With DFT (LDA), we obtain for monoclinic Nb2W3C2N3 (Pm) (+2% (010) biaxial strain) a longest N–neighbour distance in the first coordination sphere of 2.231 Å and a strain along the (010) plane normal of -0.803 %. With DFT (PBEsol), we obtain for monoclinic Mg3Al2N4 (C2/c) (-1.5% (010) biaxial strain) a longest N–neighbour distance in the first coordination sphere of 2.308 Å and a strain along the (010) plane normal of 1.420 %.